hybrid DFT (HSE06) gives RbBeF₃ (P2₁2₁2₁, No. 19) a computed VBM–CBM gap of 9.10 eV.
DFT (PBE) gives Nb₂RuIr (I4/mmm, No. 139) a computed VBM–CBM gap of 0.00 eV.
hybrid DFT (HSE06) gives Sc₄Hf₃O₁₂ (P1̄, No. 2) a computed VBM–CBM gap of 5.99 eV.
DFT (r2SCAN) gives monoclinic neodymia (remark: 4f levels left out) a computed VBM–CBM gap of 4.11 eV. In experiments on Nd2O3 (P-3m1), the band gap is 4.4 eV.
DFT (r2SCAN) predicts that LaOs₂P₂ (I4/mmm, No. 139) has a computed VBM–CBM gap of 0.00 eV.
DFT (r2SCAN) predicts that FeCoB2 (P21/m) has a computed VBM–CBM gap of 0.00 eV.
hybrid DFT (HSE06) gives Cd₂SeS (Pmc2₁, No. 26) a computed VBM–CBM gap of 1.79 eV.
hybrid DFT (HSE06) gives Ca₃AsHCl₂ (P4/mmm, No. 123) a computed VBM–CBM gap of 2.84 eV.
hybrid DFT (HSE06) gives niobium oxytrifluoride (C2, No. 5) a computed VBM–CBM gap of 5.67 eV.
DFT (r2SCAN) gives TiFeCo₄Sn₂ (P4/mmm, No. 123) a computed VBM–CBM gap of 0.00 eV.
hybrid DFT (HSE06) predicts that Ac2NiMnO6 (R-3) has a computed VBM–CBM gap of 2.66 eV.
an optimally tuned hybrid with spin-orbit coupling predicts that Sc₂Hf₅O₁₃ (P1, No. 1) has a computed VBM–CBM gap of 6.73 eV.
DFT (r2SCAN) gives iron sesquioxide (P3̄1c, No. 163) a computed VBM–CBM gap of 0.95 eV. Experimentally, Fe2O3 (α) has a band gap of 2.2 eV (300 K, indirect).
hybrid DFT (HSE06) predicts that Cs₂AuAlAs₂ (P4₂/m, No. 84) has a computed VBM–CBM gap of 1.97 eV.
hybrid DFT (HSE06) predicts that calcium hexafluorozirconate (Cmcm, No. 63) has a computed VBM–CBM gap of 9.21 eV.
r2SCAN+U gives LiNiFeO₃ (Pm, No. 6) a computed VBM–CBM gap of 1.90 eV.
hybrid DFT (HSE06) predicts that Li₃Al₃Sb₂As₂ (F4̄3m, No. 216) has a computed VBM–CBM gap of 0.59 eV.
DFT (r2SCAN) gives CsSnPO₄ (P1̄, No. 2) a computed VBM–CBM gap of 4.01 eV.
rev-vdW-DF2 gives mercury(II) iodide (Cmc2₁, No. 36) a computed VBM–CBM gap of 1.68 eV. As measured, it has a band gap of 2.39 eV (β).
DFT (r2SCAN) gives Mn2Se3 (R3m) a computed VBM–CBM gap of 0.00 eV.
hybrid DFT (HSE06) predicts that Li4NbS2Cl3 (P-6m2) has a computed VBM–CBM gap of 1.43 eV.
hybrid DFT (HSE06) predicts that K₃InBr₄ (R3m, No. 160) has a computed VBM–CBM gap of 2.72 eV.
DFT (r2SCAN) predicts that MnRhAs (P4/nmm, No. 129) has a computed VBM–CBM gap of 0.00 eV.
r2SCAN+rVV10 predicts that (H₃O)LiSO₄ (R3, No. 146) has a computed VBM–CBM gap of 6.04 eV.
DFT (r2SCAN) gives chalcopyrite zinc tin nitride a computed VBM–CBM gap of 0.40 eV.
DFT (r2SCAN) predicts that Ca3PbHgO6 (R-3c) has a computed VBM–CBM gap of 1.69 eV.
GW (G0W0 from r2SCAN) gives Ruddlesden-Popper Ba₂ZrS₄ a computed VBM–CBM gap of 1.77 eV.
hybrid DFT (HSE06) gives Ba2BeBiN (Cmcm) a computed VBM–CBM gap of 0.48 eV.
hybrid DFT (HSE06) gives K₃Ba(C₂)(CN)₃ (Amm2, No. 38) a computed VBM–CBM gap of 3.59 eV.
r2SCAN+rVV10 gives AgAc₂O₄ (I4/mmm, No. 139) a computed VBM–CBM gap of 0.00 eV.
DFT (PBE) predicts that YPdTl (P6̄2m, No. 189) has a computed VBM–CBM gap of 0.00 eV.
hybrid DFT (HSE06) predicts that potassium hexachloroniobate(V) (P4̄n2, No. 118) has a computed VBM–CBM gap of 3.27 eV.